We ran a mean-field microkinetic model on r2SCAN+rVV10//rev-vdW-DF2 (worse than guessing on published processes) on thermal ALD of Rh on Rh(100) from [RhCl(CO)2]2, then O2, then H2 (doses: 10 Pa for 2 s then 100 Pa for 10 s then 100 Pa for 10 s, with 5 s purges) (remark: this model missed its lab check; the model has no sink for the precursor's carbon, so any that stays limits growth; saturation is unsure, as dense layers rebuild the surface; self-limited growth) and found that its net Rh gain per ALD cycle at a substrate temperature of 100 °C is 6.5 atoms/nm², its net Rh gain per ALD cycle at a substrate temperature of 200 °C is 10 atoms/nm² and its net Rh gain per ALD cycle at a substrate temperature of 300 °C is 12 atoms/nm².
We ran r²SCAN on Si_As–V_As in zinc-blende GaAs (charge +2, Cs symmetry, local vibrational mode: the highest of 3, mainly a stretch of Ga-Si) and found that its proportion of the vibrational mode's kinetic energy localised on the silicon of the defect is 0.79, its squared amplitude of the normalized mass-weighted eigenvector on a Ga atom 2.33 Å from the defect Si is 0.13, its kinetic energy fraction of the mode localized on the larger contributor of the 2 Ga neighbors at 2.36 Å from the defect Si is 0.03, its kinetic energy fraction of the mode localized on the smaller contributor of the 2 Ga neighbors at 2.36 Å from the defect Si is 0.03 and its angle between ⟨100⟩ and the displacement of the defect Si atom is 17 degrees.
When the reaction HCHO* → HCO* + H* on Ir(111) precovered with 1.9 (EtCp) per nm² (1.61 nm² cell) is calculated with r2SCAN+rVV10//rev-vdW-DF2 (remark: the same calculation in rev-vdW-DF2 missed its lab check on clean surfaces' barriers; any barrier to entering the layer is left out; the saddle is mainly another motion than the bond's breaking), the ETS relative to the gas-phase reactant is -1.13 eV.
We ran ωB97M-V//ωB97X-D3(BJ) on the gas-phase reaction MgH(NiPr₂)⁻ → Mg(NiPr₂)⁻ + H (remark: not checked against measurements; the ion is at best metastable) and found that its 0 K dissociation energy is 2.00 eV.
We ran HSE06+D3(BJ) on an O vacancy near the interface of amorphous Al2O3 on SnO(001) (1.5 Å into the amorphous Al2O3 from interface 2, at a site bonded to 3 Al, Fermi level at the VBM of SnO, against O2 molecules) (remark: one site in one model; not checked against measurements) and found that its ΔHf (q = +1) is 6.95 eV and its ΔHf (q = 0) is 6.51 eV.
When CF₃ on am-Al₂O₃ with a surface OH concentration of 7.2×10¹⁴ cm⁻² (undissociated, 0.90 molecules/nm²) is calculated with r2SCAN+rVV10 (remark: one small patch, and a learned potential made the glass; the surface is metastable, as it has a lower form), the d_min(F_ads···Al_surf), nonbonded is 3.01 angstrom and the largest C-F bond length change upon adsorption is 0.010 angstrom.
When a freestanding 0.64 nm (111) film of AlNb₃ [Pm3̄n, #223] (9 atomic planes, both outermost planes Al, [101̄] transport at 300 K) is calculated with RPBE on rescaled r2SCAN geometries (remark: not checked against measurements), the G_ball/W is 3.40 G₀/nm, the area-specific ballistic conductance G_bal/A is 0.410 ×10¹⁵ S/m², the area-normalized ballistic conductance relative to bulk is 0.414 and the ratio of electrical conductivity to that of the bulk for a common constant relaxation time is 0.336.
When randomly placed Si vacancies in ScSi [Cmcm] (6.2 per 100 lattice sites, or 12% of the Si sites, begun with parallel moments, atoms at rest, averaged over directions) is calculated with PBEsol + Kubo-Greenwood (remark: from only two cells; relaxed without spin), the residual resistivity ρ_↑ of the spin channel parallel to the initial magnetic moments is 240 μΩ·cm and the spin-resolved residual resistivity for spin opposite to the starting magnetization is 240 μΩ·cm.